First-principles data

* Cs₂Ge₂BrCl₅ [Cm]: r²SCAN energy of formation -1.44 eV per atom
* L12 PtNi₃ [Pm3̄m], +2% biaxial strain in the (110) plane: HSE (remark: doubtful: the cells may be in different spin or electronic states, so their differences needn't come from the stated change) volume 12.8 Å³ per atom
* MgHg2Se3 [P63mc]: OFR2 volume 28.0 Å³ per atom
* Ti2NbSn [Fm-3m]: r²SCAN electron-phonon coupling constant λ 0.418, electrons' mean free path at 300 K 3.870 nm